Calculated properties

GGA-PBEsol predicts that rhombohedral NaInTe₂ (R3̄m, rhombohedral) has a calculated band gap of 0.00 eV.

HSE gives trigonal W₂TiSi₂C₅ (P3m1, trigonal) a calculated band gap of 0.00 eV.

mBJ predicts that RbBe4As3 (P4/mmm) has an electron effective mass of 0.41 electron masses.

BEEF-vdW predicts that orthorhombic BaRhSiGe₂ (Fmm2, orthorhombic) has a volume of 21.2 Å³ per atom.

mBEEF predicts that VIrMn (P63/mmc) has a volume of 12.2 Å³ per atom.

SevenNet-0 (machine-learned potential) predicts that cubic RbNaO (F4̄3m, cubic) has a lowest optical phonon at the zone centre (negative if imaginary) of 109.8 cm⁻¹.

r²SCAN gives tetragonal V₃Mo₅ (P4/mmm, tetragonal) (at 16 GPa) a lowest optical phonon at the zone centre (negative if imaginary) of 74.23 cm⁻¹.

r²SCAN gives monoclinic Zn₃SeTeS (Cc, monoclinic) a bulk modulus of 63 GPa.

BEEF-vdW gives tetragonal Hf₂Zr₂O (P4/mmm, tetragonal) a formation energy of -1.08 eV per atom.

PET-OMat-S+D3(BJ) (machine-learned potential) predicts that orthorhombic Sr₂BiInS₅ (Cmc2₁, orthorhombic) has a shear modulus (Hill average) of 24.52 GPa, a Young's modulus (Hill average) of 62.66 GPa, a highest zone-centre vibration of the computed cell of 351.8 cm⁻¹, a Poisson's ratio (Hill average) of 0.278, a longitudinal speed of sound in a polycrystal of 4.012 km/s and a transverse speed of sound in a polycrystal of 2.225 km/s.

HISS+SOC predicts that MoW2N3 (Cm) has a density of states within about 0.2 eV of the Fermi level of 0.412 states/eV per atom.

GGA-PBEsol gives rhombohedral BaIrCl₆ (R3̄m, rhombohedral) an elastic constant C13 of 25.39 GPa, an elastic constant C33 of 76.92 GPa, an elastic constant C44 of 20.17 GPa, a largest spin moment on one atom of 0.397 μB, a Poisson's ratio (Hill average) of 0.315 and a longitudinal speed of sound in a polycrystal of 3.018 km/s.

LDA predicts that trigonal SnGe₅ (P3m1, trigonal) (at 1.5 GPa) has a density of states within about 0.2 eV of the Fermi level of 0.054 states/eV per atom.

GGA-PBEsol predicts that Zr2WMo3N6 (P312) has a lowest optical phonon at the zone centre (negative if imaginary) of 132.2 cm⁻¹.

HSE predicts that Y6C3Se2S (C2/m) (at 4.5 GPa) has a lowest optical phonon at the zone centre (negative if imaginary) of 130.8 cm⁻¹.

MS1 predicts that Rb2TiBr4Cl2 (I4/mmm) (remark: doubtful) has a hole mass (harmonic mean over directions) of 1.296 m_e.